According to PBEsol ΔSCF on r2SCAN+rVV10 geometries, a C atom (in C8H11O2Si; bonded to 2 C and Si) of the adsorbed product of the step O-H* + SiPh(OMe)3 → O-SiPh(OMe)2* + MeOH on OH-terminated α-cristobalite SiO2(101) bearing 4.9 single Si–OH groups per square nanometer (adsorbate coverage of 0.61 per nm²) (remark: not checked against measurements; the product may have lower forms) has a core-level C 1s binding-energy shift (relative to C bonded to 2 C and Si in gaseous SiPh(OMe)3) of 0.26 eV.